Computed values

DD-PBE0 on HSE06 geometries gives a defect pair of a substitutional N impurity at the O site and a substitutional N impurity at the O site in anatase titanium dioxide (charge +1, spin 1/2, about Cs symmetry, nucleus: Ti with 4 O at 1.88 to 1.93 Å and 2 N at 1.93 to 2.09 Å, 2.09 Å from the atom with the most spin) (remark: this charge is never the stable one) a net unpaired spin inside the atomic Voronoi polyhedron of 0.036 electrons.

HISS predicts that a near-interface H interstitial at HfO2 on GaN(0001) (1.2 Å into the GaN from interface 1, the Ga face, (0001), of GaN against HfO2, bonded to 1 N at charge +1, bonded to 1 Ga + 1 Hf at charge -1) (remark: one site in one model; includes a wider rearrangement of the stack; the H stays a proton, with its electrons on the stack's own atoms; its depth differs with its charge; the same calculation in HSE06 missed its lab check) has a disproportionation energy U_eff for 2 D^q → D^(q+1) + D^(q−1), q = 0 of -1.33 eV.

r²SCAN predicts that a free-standing [110] nanowire (d = 0.95 nm) of Al2Sc (Fd-3m, cubic) (21 atoms per repeat, as Al14Sc7) (remark: not checked against measurements; magnetic here, unlike the bulk, perhaps spuriously) has an excess energy with respect to bulk at 0 K of 0.720 eV per atom and an excess energy per unit nominal surface area at 0 K of 1.52 J/m2.

DD-PBE0 on HSE06 geometries predicts that Al on La's site next to a vacancy of O in hexagonal La2O3 (P-3m1) (charge -2, spin 1, on the O site with 4 La at a mean 2.39 Å, about C1 symmetry) (remark: the ground state is unsure; probably depends on the cell's size) has a net spin magnetization summed over all Al sites of 0.01 electrons, a net spin magnetization summed over all La sites of 1.14 electrons and a net spin magnetization summed over all O sites of 0.85 electrons.

GGA-PBEsol predicts that Ti on Al's site next to a vacancy of Al in zinc-blende AlAs (F-43m) (in the lowest form on its migration path) (remark: not checked against measurements) has a relaxation volume in charge state -2 with the Fermi level at the valence band maximum of -12.9 Å3 and a relaxation volume for q = -2, EF at the CBM of -5.5 Å3.

DD-RSH-CAM gives interstitial Fe in ceria (CeO2) (Fm-3m) (remark: a lower state may be missing; a further charge may be stable; this method missed its lab check) a maximum stable charge state of 6 e and a minimum stable charge state of 0.00 e.

r2SCAN+rVV10 with HSE06 band edges predicts that a substitutional C impurity at the Se site in rhombohedral bismuth selenide (R-3m, rhombohedral) (on the 6c site with 3 Bi neighbours at a mean 2.85 Å) (remark: spin-orbit coupling matters here, and is left out; a charge may not be stable; this method missed its lab check) has a (−/2−) level relative to the valence band maximum of 0.64 eV and a (−/2−) level's depth below the conduction band minimum of 0.17 eV.

r²SCAN gives wurtzite AlN with oxygen substituted on 6.25% of anion sites and a compensating cation-vacancy concentration of 2.08% of cation sites ((0001) film at -3% biaxial strain, Al47N45O3 cell, uniform polarization reversal through the layered hexagonal structure) (remark: the same calculation in r2SCAN+rVV10 missed its lab check; real films switch at far lower fields) a theoretical intrinsic coercivity from the steepest slope of the polarization-reversal path, forward of 52.1 MV/cm and an intrinsic coercive field from the maximum slope of the switching path, backward of 52.1 MV/cm.

RPBE//rev-vdW-DF2 predicts that the reaction Ni(Me-amd)2(g) + 15 O3(g) → Ni(s) + 4 CO2(g) + 4 HCN(g) + 15 O2(g) + 7 H2O(g) (Me-amd: N,N'-dimethylacetamidinate) (remark: this method missed its lab check, putting depositions too far uphill) has an electronic energy of reaction of -48.83 eV, a reaction free energy at 200 °C with each gas at 1 bar of -58.85 eV, a reaction free energy at 300 °C with each gas at 1 bar of -60.90 eV and a reaction free energy at 400 °C with each gas at 1 bar of -62.91 eV.

r2SCAN+rVV10 on rev-vdW-DF2 geometries gives an ordered monolayer of the carboxylic acid C7H6O2 (R-COOH → RCOO* + ½ H2, R = phenyl) on clean TiC(100) (3.06 molecules per nm², 2 per cell) (remark: not checked against measurements) a grafting energy per molecule from the vapour onto the ungrafted surface (favourable when negative) of -1.35 eV and a surface work function prior to functionalisation of 4.55 eV.

detailed balance with unit sticking on r2SCAN+rVV10//rev-vdW-DF2 predicts that CHCCCH adsorbed on the Rh(100) surface (remark: the same calculation in rev-vdW-DF2 missed its lab check on binding energies) has a log₁₀ of the desorption rate coefficient in s⁻¹ at 200 °C of -41.0, a log₁₀ of the desorption rate coefficient in s⁻¹ at 300 °C of -30.7 and a log₁₀ of the desorption rate coefficient in s⁻¹ at 400 °C of -23.4.

r²SCAN predicts that N substituting for P at the B core of a 30° Shockley partial in boron phosphide (BP) (F-43m, cubic) (Burgers vector 1/6⟨112⟩, line along ⟨110⟩, glide plane (111), core structure: glide set, with its core atoms paired along the line, one defect per 12.8 Å of line) (remark: this method missed its lab check in Si) has a defect–dislocation binding energy for q = 0, positive for attraction of 0.62 eV.